Computed values

## Zn4Ag3Pt (space group P4/mmm)
r2SCAN meta-GGA results
formation energy: -0.2 eV/atom

## SnU3Cs3S8 (space group R-3m), 119Sn Mössbauer spectrum
r²SCAN+rVV10 results
isomer shift against CaSnO3 or SnO2 (Sn): 3.97 mm/s
quadrupole splitting (Sn): 0.08 mm/s
field gradient Vzz (Sn): -1.00 ×10²¹ V/m²
field gradient's asymmetry (Sn): 0.00

## DyP5 (space group P21/m)
r²SCAN shifted to the HSE06 gap results
refractive index at 589 nm (along c): 3.48
refractive index at 589 nm (along b): 3.79
refractive index at 589 nm (perpendicular to the bc plane): 3.91

## GaBa3S4Cl (space group Pnma)
r²SCAN+rVV10 results
energy above hull: 0.0 meV/atom
cohesive energy: 4.79 eV/atom
density: 4.34 g/cm³

## ZrNp2Rb2S6 (space group C2/m)
r²SCAN+rVV10 results
nearest neighbours (Zr–S): 2.60 Å
nearest neighbours (Np–S): 2.79 Å
nearest neighbours (Rb–S): 3.30 Å

## PuNaF4 (space group P4/mmm)
r²SCAN+U results
mean Bader basin volume (Na): 8.3 Å³
mean Bader basin volume (Pu): 17.8 Å³
mean Bader basin volume (F): 15.0 Å³

## C20H22N4O6 (space group P-1)
r²SCAN+rVV10 results
volume: 9 Å³/atom

## ZnPd2Sc (space group I4/mmm)
r2SCAN meta-GGA results
width of hyperbolic range: 0.00 eV
mean interband ε2 from 800 to 2500 nm: 26

## RhTl2Br6 (space group Fm-3m)
r²SCAN+rVV10 results
nearest neighbours (Rh–Br): 2.46 Å
nearest neighbours (Tl–Br): 3.57 Å

## CaPd9In2 (space group P4/mmm)
r2SCAN meta-GGA results
permittivity at 633 nm (ε1): -3.6
permittivity at 633 nm (ε2): 22

## MoBiYO6 (space group P-31c)
r2SCAN meta-GGA results
electrons per atom (filled shells, Mo 4d): 3.3
band centre from the valence band top (filled shells, Mo 4d): -5.16 eV
electrons per atom (filled shells, O 2p): 4.9
band centre from the valence band top (filled shells, O 2p): -3.18 eV

## AlMnNi2 (space group I4/mmm)
r2SCAN meta-GGA results
reflectance (450 nm): 44 %
reflectance (550 nm): 45 %
reflectance (633 nm): 46 %
reflectance (650 nm): 47 %